{"compound": "trigonal Cu2Ni7", "space_group": "No. 162", "system": "neutral nickel-on-copper antisite (Ni(Cu)), in the nickel-rich limit, using a cell of 27 atoms", "method": "r²SCAN", "formation enthalpy [eV]": 0.06}
{"compound": "monoclinic ordered CuGaSe0.5Te1.5", "space_group": "No. 5", "system": "neutral gallium-on-copper antisite (Ga(Cu)), 32-atom cell, chemical potentials of the pure elements", "method": "HSE", "remark": "doubtful: it includes the strain energy of another functional's geometry", "formation enthalpy [eV]": 2.24}
{"compound": "hexagonal Mn3Ti2Si", "space_group": "No. 194", "system": "neutral vacant manganese site (Vac(Mn)), 36-atom cell, chemical potentials of the pure elements", "method": "HSE", "remark": "doubtful: it includes the strain energy of another functional's geometry", "formation enthalpy [eV]": 0.64}
{"compound": "In2Ga4As5Sb", "space_group": "C2", "system": "neutral As interstitial, 24-atom cell, from the pure elements", "method": "optB88-vdW", "remark": "doubtful: it includes the strain energy of another functional's geometry", "formation enthalpy [eV]": 3.08}
{"compound": "orthorhombic Al4CuRuW2", "space_group": "No. 25", "system": "neutral vacant aluminum site (Vac(Al)) (next to 6 Al, 2 Ru and 4 W), 32-atom cell, chemical potentials of the pure elements", "method": "HSE", "remark": "doubtful: it includes the strain energy of another functional's geometry", "formation enthalpy [eV]": 2.78}
{"compound": "rhombohedral Y8Si3PTe4", "space_group": "No. 166", "system": "neutral vacant tellurium site (Vac(Te)) (site 2 of 2), 32-atom cell, chemical potentials of the pure elements", "method": "GGA-PBEsol", "formation enthalpy [eV]": 3.86}
{"compound": "monoclinic Pb7S3SeTe3", "space_group": "No. 8", "system": "neutral vacant tellurium site (Vac(Te)) (site 1 of 3), 42-atom cell, chemical potentials of the pure elements", "method": "r2SCAN+rVV10", "remark": "doubtful: it includes the strain energy of another functional's geometry", "formation enthalpy [eV]": 2.36}
{"compound": "monoclinic InSc5YN7", "space_group": "No. 8", "system": "neutral lithium interstitial (Li(i)), 28-atom cell, chemical potentials of the pure elements", "method": "r2SCAN+D3(BJ)", "formation enthalpy [eV]": 2.32}